Computed values

Task: estimate the r2SCAN meta-GGA result for Ca3Pd2In3 in P-62m.
Answer: interband ε2 at 3 eV 6.8 and interband ε2 at 5 eV 3.8

Q: What does r2SCAN meta-GGA give for KSmF4 in Pnma?
A: The average QTAIM charge of K is 0.89 e, the average QTAIM charge of Sm is 2.39 e and the average QTAIM charge of F is -0.82 e.

Q: What does r2SCAN+rVV10 give for Cs4Ru2OCl10 in Pbca?
A: The electron effective mass me* along the b direction is 23 mₑ and the electron effective mass along a is 28 mₑ.

Task: estimate the r2SCAN meta-GGA result for the 99Ru Mössbauer spectrum of WNi4Ru in F-43m.
Answer: Ru isomer shift relative to Ru metal -0.17 mm/s and Ru Mössbauer quadrupole coupling constant e²qQ 0.00 mm/s

Q: What does r2SCAN meta-GGA give for NaZnHf2F11 in C2/m?
A: The hull distance is 0.0 meV atom⁻¹, the E_coh per atom is 5.32 eV/atom, the theoretical density is 5.17 g/cc and the energy of formation including the spin-orbit interaction is -3.658 eV/atom.

Q: What does r2SCAN with spin–orbit coupling give for C9H9BN6O3 in P6_3/m?
A: The hole-band spin splitting is 0.00 meV, the spin-splitting parameter α of the valence band is 0.00 eV Å, the conduction-band spin splitting Δc is 0.00 meV and the k-linear conduction-band spin-splitting coefficient is 0.00 eV Å.

Task: estimate the r2SCAN+U result for FeInCrF6 in C2.
Answer: principal EFG component Vzz at the Cr site 0.65 ×10²¹ V/m², asymmetry parameter η of the Cr EFG tensor 0.34, magnitude of the Cr quadrupole coupling constant 2.35 MHz and highest pure quadrupole resonance frequency of chromium 1.20 MHz

Task: estimate the r2SCAN meta-GGA result for Ce2Sc2Si2C in I4/mmm.
Answer: real permittivity ε′ at 633 nm 6.5 and imaginary part of the dielectric function at 633 nm 14

Task: estimate the r2SCAN+rVV10 result for K2Tl2SnBr6 in C2/m.
Answer: conduction-band density-of-states effective mass 0.60 mₑ, conduction band effective density of states Nc at 300 K 1.2e+19 cm^-3, energy of the next conduction band above the lowest one 0.52 eV, effective mass of holes 1.7 mₑ, DOS effective mass m*_DOS (holes) 4.8 mₑ and effective density of states for holes at T = 300 K 2.6e+20 cm^-3

Q: What does r2SCAN+U give for CsK2UF6 in R3?
A: The principal EFG component Vzz at the Cs site is 5.82 ×10²¹ V/m², the asymmetry parameter η of the Cs EFG tensor is 0.00, the magnitude of the Cs quadrupole coupling constant is 0.483 MHz and the highest pure quadrupole resonance frequency of cesium is 0.104 MHz.

Task: estimate the HSE06 hybrid DFT result for C18H22N4O4 in P-1.
Answer: calculated Eg (direct) 3.21 eV and calculated band gap with SOC 3.20 eV

Task: estimate the r2SCAN meta-GGA result for BaSr3Nb4O12 in P4/mmm.
Answer: interband ε2 at 0.5 eV 1.3, interband ε2 at 0.75 eV 0.37, interband ε2 at 1 eV 0.15, interband ε2 at 1.25 eV 0.07, interband ε2 at 1.5 eV 0.03 and interband ε2 at 2 eV 0.01

Q: What does r2SCAN meta-GGA give for BaMgZnGa2 in I-4m2?
A: The heat of formation is -0.38 eV/atom.

Task: estimate the r2SCAN meta-GGA result for PrPd2Ga in Pnma.
Answer: CIE 1976 lightness 78, CIE 1976 a* coordinate -1, color parameter b* 1 and C* value in CIELAB color space 1

Q: What does r2SCAN+rVV10 give for C7H5AlCl2O2 in P-1?
A: The CBM effective mass is 6.80 mₑ.

Q: What does r2SCAN+rVV10 give for C10H14N2O4Se in P21?
A: The principal EFG component Vzz at the Se site is -58.4 ×10²¹ V/m² and the asymmetry parameter η of the Se EFG tensor is 0.49.

Q: What does r2SCAN+U give for iron(III) tellurite in Pnma?
A: The principal EFG component Vzz at the Fe site is 2.79 ×10²¹ V/m² and the asymmetry parameter η of the Fe EFG tensor is 0.13.

Task: estimate the r2SCAN+rVV10 result for La5RhTe4 in I4/mmm.
Answer: average QTAIM charge of La 1.48 e, average QTAIM charge of Rh -1.83 e and average QTAIM charge of Te -1.39 e

Q: What does r2SCAN+rVV10 give for Tl3Er3PaS8 in R-3m?
A: The magnitude of the Pa spin magnetic moment with spin-orbit coupling, excluding 4f moments is 0.85 μ_B and the total spin moment without the 4f contribution (with SOC) is 0.06 μB per formula unit.

Task: estimate the r2SCAN meta-GGA result for KIO2F2 in Pca21.
Answer: F 2p electron count per atom (filled states) 5.6 and normalized first moment of the occupied F 2p projected density of states about the VBM -3.07 eV

Q: What does r2SCAN meta-GGA give for TaMnRu2 in Fm-3m?
A: The real permittivity ε′ at 633 nm is 13 and the imaginary part of the dielectric function at 633 nm is 27.

Q: What does r2SCAN+rVV10 give for AgInSiSe4 in I-4?
A: The hull distance is 12 meV atom⁻¹, the E_coh per atom is 3.57 eV/atom and the theoretical density is 5.01 g/cc.

Task: estimate the r2SCAN meta-GGA result for Li3Pu2HfSe6 in C2/m.
Answer: site-projected magnetic moment of Pu 5.05 μ_B and site-projected magnetic moment of Hf 0.14 μ_B

Q: What does r2SCAN+rVV10 give for AmOBr3 in C2/m?
A: The net magnetic moment μ is 0.80 μ_B/atom.